Calculated properties

compound	symmetry	case	theory	remark	step dipole moment per repeat unit (positive when it reduces the work function) [D]
nickel (Ni)	Fm-3m, #225	open step edge parallel to [11-2] between (111) terraces, obtained from the unreconstructed stepped (132) surface with single-layer steps and 4.9 Å terraces	r2SCAN+rVV10 on rescaled PBEsol geometries	such dipoles came out smaller than the few measured ones	0.283